Sc₂Zn₃In₃ intermetallic (space group Pmmm, #47) was studied in PBEsol, where its density of electronic states g(E) within roughly 0.4 eV on either side of the Fermi level equals 0.471 states/eV per atom, its isotropic shear modulus μ (Hill approximation) equals 47.32 GPa, its Hill Young's modulus EH equals 118.3 GPa and its Poisson's ratio from the Hill-averaged bulk and shear moduli equals 0.250.